First-principles data

## CuPt-ordered In0.5Ga0.5P in No. 160, silicon at the phosphorus position (SiP) (next to 3 Ga and 1 In), biaxial ε∥ = +1.5% in (0001) ({111} in cubic indices), 1/14 substitution
PBE results
a: 4.114 Å
cell parameter along the c axis: 19.84 Å
mean dopant–neighbour distance over the 4 closest atoms: 2.500 Å
change in average atomic volume: 0.292 %

## rhombohedral VTaC2 in No. 166, niobium at the tantalum position (Nb(Ta)), 1 of 7 replaced
LDA results
substitution energy: 0.1 eV

## BaCuP in P63/mmc, neutral Ba vacancy, 24-atom cell, from the pure elements
RPBE results
remark: doubtful: it includes the strain energy of another functional's geometry
formation energy: 2.8 eV

## orthorhombic CrMn2O6 in No. 64
PBE+D3(BJ) results
calculated E_gap: 0.0 eV

## orthorhombic ordered Ba0.5Sr0.5HfO3 in No. 65
LDA results
remark: doubtful: it includes the strain energy of another functional's geometry
E_form: -3.8 eV/atom

## cubic CaHfIrZn in No. 216, neutral iridium-on-zinc antisite defect (IrZn), 32-atom supercell, referenced to the pure elements
PBEsol results
formation energy: -1.1 eV

## orthorhombic AgCuAs2Te2(100) in No. 31, 8.7 Å thick
PBE results
average nearest-neighbor distance ⟨dNN⟩: 2.511 Å
film thickness (nucleus to nucleus): 7.138 Å
closest atom–atom distance: 2.386 Å

## monoclinic Ag2PdSn(010) in No. 11, 4.7 Å thick
PBEsol results
calculated E_gap: 0.0 eV

## cubic LiPd2Sn in No. 225, gold at the palladium position (AuPd), 1 of 16 replaced
MACE-MPA-0 (machine-learned potential) results
substitution energy: 0.6 eV

## orthorhombic zirconium(IV) oxide(001) in No. 62, 4.8 Å thick
PBEsol results
average nearest-neighbor distance ⟨dNN⟩: 1.995 Å
film thickness (nucleus to nucleus): 3.345 Å
closest atom–atom distance: 1.948 Å

## Sn2Pb3Si3 in P3m1, (11-20) surface, 6.6 Å film
r2SCAN results
electronic density of states near the Fermi level (within about 0.2 eV): 0.262 states/eV per atom

## rhombohedral ordered CdAl0.5In1.5O4 in No. 166
PBE results
remark: doubtful
hole conductivity effective mass (directional harmonic mean): 1.606 m₀